tetragonal K₃SmSb₂ [#122] by HSEsol (remark: 4f levels left out) => calculated band gap 1.70 eV
RuNbO5 [P21/c] by HSE06+D3 => calculated band gap 1.34 eV